Task: estimate the rev-vdW-DF2 result for Si$_3$H$_8$ adsorbed on Si-terminated MnP-type RhSi(011) (axes b < a < c) precovered with 7.6 Cl per nm² (1.58 nm² cell) (remark: this method missed its lab check on clean surfaces; an adsorbed state may be short-lived).
Answer: binding energy to the surface (negative if bound) -0.37 eV

Q: What does r2SCAN give for an O atom (bonded to 3 In and 1 Ga at 1.88 to 2.34 Å) in indium gallium oxide (amorphous, 2 In per 1 Ga) (defect-free, quenched sample 4) (remark: such values missed their lab check; a learned potential made the glass)?
A: The C_Q(¹⁷O) is -2.58 MHz and the asymmetry parameter of the nuclear quadrupole interaction is 0.61.

Task: estimate the r2SCAN with half a core hole result for an O atom (neighbours In at 2.18 Å (which has 5 O), In at 2.26 Å (5 O), In at 2.31 Å (6 O), In at 2.35 Å (5 O); 2.15 Å from the defect) at an O vacancy (charge +2; the missing O was bonded to 2 In and 1 Zn; nearest metals Zn at 1.9 Å, In at 1.9 Å, In at 2.3 Å, In at 3.1 Å and In at 3.2 Å) in amorphous In-Ga-Zn-O (In:Ga:Zn = 4:1:1) (1 eV broadening, energy scale calibrated to ZnO's measured peak) (remark: such values missed their lab check; a learned potential made the glass).
Answer: O K-edge absorption threshold (taken at a cross-section of 0.25 Mb) 530.72 eV, O K-edge XAS intensity-weighted average energy (IWAE, 528–548 eV) 537.91 eV, O K-edge XAS peak position (1st of 3 peaks) 532.5 eV, O K-edge photoabsorption peak location (no. 2 of 3) 539.6 eV and O K-edge photoabsorption peak location (no. 3 of 3) 544.8 eV

Q: What does r2SCAN molecular dynamics give for one impact of a neutral 5 eV F atom on Br-terminated Si(100)-(2×1) (one Br per dimer atom) (incident along the normal, aimed at a point 0.1 Å from the highest Si atom, on a line that passes 0.77 Å from Br 2.1 Å above the top and 0.10 Å from Si at the top, slab at 0 K, depths below the host's highest atom, negative above it) (remark: one trajectory, not a mean)?
A: The projectile depth position (t = 51.2 fs) is -3.27 Å, the projectile depth position (t = 62 fs) is -3.37 Å, the projectile depth position (t = 73.6 fs) is -3.60 Å, the projectile depth position (t = 85.1 fs) is -4.00 Å, the projectile depth position (t = 107.8 fs) is -4.84 Å and the projectile depth position (t = 119.3 fs) is -5.25 Å.

Q: What does r2SCAN give for a Ga atom (bonded to 4 O; 3.21 Å from the defect) at an O vacancy with one H 3.6 Å away (charge -1; as H on metal; the missing O was bonded to 2 In and 1 Ga; the metals nearest to the vacant site are Zn at 1.5 Å, In at 1.9 Å, Zn at 2.1 Å, Zn at 2.6 Å and Ga at 3.0 Å) in a-InGaZnO$_4$ cooled at a rate of 270 × 10¹² K/s (remark: such values missed their lab check; a learned potential made the glass; metals trap two of the electrons, and in HSE06 such forms are almost never as stable as charge +1; includes a lasting rearrangement of the glass)?
A: The ⁷¹Ga NMR quadrupolar coupling parameter C_Q is 20.4 MHz and the asymmetry parameter of the nuclear quadrupole interaction is 0.73.

Q: What does r2SCAN on HSE06 geometries give for Co on Ge's site in rutile GeO2 in P42/mnm (charge 0, spin 1/2, about D2h symmetry, nucleus: O with 3 Ge at 1.87 to 1.91 Å, 3.35 Å from the atom with the most spin, mean of 4 alike) (remark: in a test radical the isotropic part was over 25% off the all-electron value)?
A: The isotropic hyperfine interaction with the oxygen-17 nucleus is -0.39 MHz and the anisotropic ¹⁷O hyperfine coupling constant b (A∥ = a + 2b) is -0.69 MHz.

Task: estimate the PBEsol on r2SCAN+rVV10 geometries result for a shorted capacitor of polar (Pca21) HfO2 (111) between Ru(0001) electrodes (6 cation planes thick, hcp Ru strained to fit the film, abrupt single-domain model, polarization counted from cubic fluorite, with 1/2 F added for each outermost cation at its top interface, polarized away from the top interface) (remark: not checked against measurements).
Answer: through-thickness electric field in the film (positive along P, negative against it) -1.6 MV/cm

Task: estimate the harmonic transition-state theory on rev-vdW-DF2 result for the conversion of adsorbed 1,3-cyclohexadiene into cyclo[CH$_2$CHCHCHCHCH]* and H* on Ru(0001) precovered with 2.9 PF$_3$/nm² (1.02 nm² cell, chd: 1,3-cyclohexadiene) (remark: this method missed its lab check on clean surfaces' barriers; any barrier to entering the layer is left out; may be too fast, as any rise to the separated fragments isn't counted).
Answer: log10 of the reactive sticking coefficient at 300 °C, neglecting site blocking by the layer 0.0